{"compound": "LiZnBO3", "space_group": "P-1", "method": "HSE06", "computed band gap Eg [eV]": 5.67}
{"compound": "orthorhombic NaLiSi3O7", "space_group": "#20", "system": "gap: HSE06, wavelength: 589, thickness: 500", "method": "r2SCAN", "computed Kane energy parameter of the lowest vertical band-to-band transition [eV]": 0.07}
{"compound": "monoclinic magnesium metaborate", "space_group": "#14", "method": "r2SCAN", "magnetization M [μB/atom]": 0.00}
{"compound": "MgSe", "space_group": "P42/mnm", "expt.": "MgSe (phase not stated): density = 4.21 g/cm³, cohesive energy = 662 kJ/mol (heats of formation)", "method": "r²SCAN+rVV10", "D_calc [g/cm³]": 3.17, "signed distance to the hull of all other phases (positive above) [meV/atom]": 49, "cohesive energy [eV/atom]": 3.68}